r2SCAN meta-GGA run on V3FeAl2C2 in P3m1, +2% biaxial strain in the (0001) plane, other dimensions held finished: avg. NN distance rNN = 2.184 Å, shortest bond length from C to its first coordination sphere = 1.995 Å, distance from carbon to the furthest atom in its first coordination sphere = 2.032 Å
r2SCAN meta-GGA run on IrCoAl₂ in P4/mmm, cell parameters taken from IrCoGa₂ finished: avg. NN distance rNN = 2.527 Å, mean bond length between the Al site and its 14 nearest neighbours = 2.721 Å
r2SCAN meta-GGA run on ZrAuF₆ in Fm3̄m (remark: doubtful) finished: avg. NN distance rNN = 2.042 Å, unit-cell parameter a = 8.520 Å, mean bond length between the Zr site and its 6 nearest neighbours = 2.013 Å
r2SCAN meta-GGA run on Ta5Ru in C2/m, -1.5% biaxial strain in the (001) plane, other dimensions held finished: avg. NN distance rNN = 2.757 Å, shortest bond length from Ta to its first coordination sphere = 2.750 Å, distance from tantalum to the furthest atom in its first coordination sphere = 3.309 Å
HSE06 hybrid DFT run on MgCN₂ in R3̄m, biaxially strained by -1.5% in the (112̄0) plane, cell otherwise fixed finished: avg. NN distance rNN = 1.452 Å, shortest bond length from Mg to its first coordination sphere = 2.164 Å, distance from magnesium to the furthest atom in its first coordination sphere = 2.180 Å
r2SCAN meta-GGA run on In₄NAs₂Sb in R3m, ε = -3% along [0001], all other strain components zero finished: avg. NN distance rNN = 2.464 Å, shortest bond length from Sb to its first coordination sphere = 2.715 Å, distance from antimony to the furthest atom in its first coordination sphere = 2.775 Å
GGA-PBEsol run on TlZnSbBr₆ in P312, cell parameters taken from TlCdSbBr₆ finished: avg. NN distance rNN = 2.731 Å, mean bond length between the Zn site and its 6 nearest neighbours = 2.631 Å
HSE06 hybrid DFT run on CaMg₂CdSe₄ in Fmmm, cell parameters taken from CaMg₂MnSe₄ finished: avg. NN distance rNN = 2.748 Å, mean bond length between the Cd site and its 6 nearest neighbours = 2.776 Å
r2SCAN meta-GGA run on Hf₄CN₃ in C2/c, shear strain of +1.5% between the [010] and [100] directions finished: avg. NN distance rNN = 2.251 Å, shortest bond length from N to its first coordination sphere = 2.253 Å, distance from nitrogen to the furthest atom in its first coordination sphere = 2.310 Å
HSE06 hybrid DFT run on Mg₄HgPbSe₄Te₂ in Cm, biaxially strained by +3% in the (010) plane, cell otherwise fixed finished: avg. NN distance rNN = 2.700 Å, shortest bond length from Te to its first coordination sphere = 2.822 Å, distance from tellurium to the furthest atom in its first coordination sphere = 3.179 Å
HSE06 hybrid DFT run on PbHg₃SSe₃ in P3m1, biaxially strained by -4.5% in the (0001) plane, cell otherwise fixed finished: avg. NN distance rNN = 2.605 Å, shortest bond length from Pb to its first coordination sphere = 2.828 Å, distance from lead to the furthest atom in its first coordination sphere = 2.965 Å
r2SCAN meta-GGA run on ScVIr₆ in P4/mmm, shear strain of +0.75% between the [100] and [001] directions finished: avg. NN distance rNN = 2.677 Å, shortest bond length from Sc to its first coordination sphere = 2.747 Å, distance from scandium to the furthest atom in its first coordination sphere = 2.797 Å
GGA-PBEsol run on InYS₂ in P2, cell parameters taken from InBiS₂ finished: avg. NN distance rNN = 2.644 Å, mean bond length between the Y site and its 2 nearest neighbours = 2.613 Å
HSE06 hybrid DFT run on ZnGa₂Se₄ in Fd3̄m, ε = -4.5% along [110], all other strain components zero finished: avg. NN distance rNN = 2.465 Å, shortest bond length from Ga to its first coordination sphere = 2.536 Å, distance from gallium to the furthest atom in its first coordination sphere = 2.578 Å
GGA-PBEsol run on Fe₃Pt₂ in P3̄m1, cell parameters taken from Fe₃Ni₂ finished: avg. NN distance rNN = 2.287 Å, mean bond length between the Pt site and its 11 nearest neighbours = 2.474 Å
r2SCAN meta-GGA run on MgHgPb2P4 in I-4, on the lattice of MgHgSn2P4 finished: avg. NN distance rNN = 2.512 Å, mean bond length between the Pb site and its 4 nearest neighbours = 2.574 Å
r2SCAN meta-GGA run on V₄N in Pm3̄m, biaxially strained by +1% in the (110) plane, cell otherwise fixed finished: avg. NN distance rNN = 2.126 Å, shortest bond length from V to its first coordination sphere = 1.964 Å, distance from vanadium to the furthest atom in its first coordination sphere = 2.792 Å
r2SCAN meta-GGA run on Ga2Al2NAs3 in P-4m2, on the lattice of In2Al2NAs3 finished: avg. NN distance rNN = 2.400 Å, mean bond length between the Ga site and its 2 nearest neighbours = 2.228 Å
GGA-PBEsol run on Fe₄Co₄PtNi in Amm2, ε = -4.5% along [001], all other strain components zero finished: avg. NN distance rNN = 2.426 Å, shortest bond length from Fe to its first coordination sphere = 2.389 Å, distance from iron to the furthest atom in its first coordination sphere = 2.529 Å
GGA-PBEsol run on CaLiP in P6₃/mmc, cell parameters taken from SrLiP finished: avg. NN distance rNN = 2.737 Å, mean bond length between the Ca site and its 12 nearest neighbours = 3.195 Å
r2SCAN meta-GGA run on MoPtB₂ in Pnma, cell parameters taken from MoNiB₂ finished: avg. NN distance rNN = 1.909 Å, mean bond length between the Pt site and its 5 nearest neighbours = 2.152 Å
r2SCAN meta-GGA run on Rb₂K₂CdBi₂ in R3̄m, biaxially strained by +2% in the (101̄0) plane, cell otherwise fixed finished: avg. NN distance rNN = 3.319 Å, shortest bond length from Cd to its first coordination sphere = 2.761 Å, distance from cadmium to the furthest atom in its first coordination sphere = 2.761 Å
r2SCAN meta-GGA run on PbSi₃ in Pmmn, cell parameters taken from SnSi₃ finished: avg. NN distance rNN = 2.384 Å, mean bond length between the Pb site and its 4 nearest neighbours = 2.614 Å
rev-vdW-DF2 run on NiRe₂O₈ in P3̄, spin spiral with a rotation angle of 120° finished: avg. NN distance rNN = 1.772 Å
r2SCAN meta-GGA run on Mo3GaC2 in P63/mmc, on the lattice of V3GaC2 finished: avg. NN distance rNN = 2.145 Å, d_avg (Mo site to first-shell neighbours) = 2.076 Å
r2SCAN meta-GGA run on Ga₆BAs₇ in R3m, cell parameters taken from Al₆BAs₇ finished: avg. NN distance rNN = 2.373 Å, mean bond length between the Ga site and its 4 nearest neighbours = 2.435 Å
r2SCAN meta-GGA run on VO₂ in Cmcm, biaxially strained by +2.25% in the (001) plane, cell otherwise fixed (remark: doubtful: the run may have ended in a false, metastable or unconverged electronic or spin state) finished: avg. NN distance rNN = 1.771 Å, shortest bond length from V to its first coordination sphere = 1.678 Å, distance from vanadium to the furthest atom in its first coordination sphere = 2.045 Å
r2SCAN meta-GGA run on ScAl₂Ga₆ in P6/mmm (remark: doubtful: two programs disagree under PBEsol) finished: avg. NN distance rNN = 2.662 Å, unit-cell parameter a = 7.703 Å, mean bond length between the Ga site and its 3 nearest neighbours = 2.568 Å
r2SCAN meta-GGA run on TiPt₂Si₆ in P3̄m1, cell parameters taken from TiNi₂Si₆ finished: avg. NN distance rNN = 2.392 Å, mean bond length between the Pt site and its 8 nearest neighbours = 2.399 Å
GGA-PBEsol run on D019 Co₃Pt in P6₃/mmc, 120-degree spin ordering finished: avg. NN distance rNN = 2.472 Å
GGA-PBEsol run on CsBiS₂ in R3m, cell parameters taken from RbBiS₂ finished: avg. NN distance rNN = 2.936 Å, mean bond length between the Cs site and its 6 nearest neighbours = 3.329 Å
r2SCAN+D3(BJ) run on Ti2NbSnS8 in P2/m, on the lattice of Hf2NbSnS8 finished: avg. NN distance rNN = 2.464 Å, mean bond length between the Ti site and its 6 nearest neighbours = 2.467 Å